Simulation summary

Calculations on the (010) surface of orthorhombic CsPbBr3 (caesium lead bromide) (Pnma) (film thickness 9.0 Å) with PBE+D3(BJ) yield an ionization potential (IP) of 5.80 eV. In experiments on CsPbBr3 (Pnma), the ionisation energy is 5.91 eV (film, UPS).